| compound | system | method | kinetic energy of the Cl along the normal (at 8.8 fs) [eV] | kinetic energy of the Cl along the normal (at 19.3 fs) [eV] | kinetic energy of the Cl along the normal (at 31.3 fs) [eV] | kinetic energy of the Cl along the normal (at 47.8 fs) [eV] | kinetic energy of the Cl along the normal (at 67.3 fs) [eV] |
|---|---|---|---|---|---|---|---|
| chlorinated α-Al2O3(0001), with 5.1 terminal Cl and 5.1 bridging OH per nm² | recoil ejection of Cl from the surface, kick along the outward normal to the Cl atom, which has 1 Cl-Al bond to the surface and is outermost, 1.37 nm² cell at 0 K, one trajectory after a recoil of 6.463 eV | r²SCAN molecular dynamics | 5.35 | 3.72 | 2.44 | 1.45 | 0.96 |